Calculated properties

When the (0001) surface of WMo3 (space group R-3m) (5.5 Å film) is calculated with DFT-PBE, the surface energy σ is 3.2 J/m^2.
When Mg_Al (site 3 of 4) in InGaAl₄N₆ (space group P3m1) (site fraction 1/16) is calculated with DFT-PBE, the lattice parameter along the a axis is 3.217 angstrom, the c-axis lattice parameter is 15.75 angstrom, the average distance from the impurity site to the 4 nearest atoms is 2.062 angstrom and the change in average atomic volume is 0.761 %.
When the (010) facet of BaPI (space group Cc) (slab thickness = 7.6 Å) is calculated with revPBE+D3(BJ) (remark: doubtful: the cells may differ in a second way, such as a distortion that only some of them made, so their differences needn't come from the stated change), the E_vac − E_VBM is 4.3 eV.
We ran rSCAN on ScGa₂AlN₄ (space group P4̄2m) and found that its calculated max. energy gap near EF is 3.034 eV and its calculated energy gap between occupied and unoccupied states is 3.034 eV.
When the (110) surface of MgCdO2 (space group P4/mmm) (9.2 Å film) is calculated with PW91, the E_vac − E_VBM is 4.4 eV.
We ran RPBE on neutral S_W in WMoSSe₃ (space group P3m1) (24-atom supercell) (remark: doubtful) and found that its total spin moment per cell is 0.421 μB and its maximum local spin moment is 0.050 μB.
We ran DFT (LDA) on a nanosheet of CuSbPCl (space group P3m1) (number of layers: 1) and found that its calculated direct band gap is 1.076 eV.
We ran PBE+D3(BJ) on In2Ga2S3Se (space group P3m1) and found that its lattice parameter along the a axis is 3.760 angstrom and its c-axis lattice parameter is 16.03 angstrom.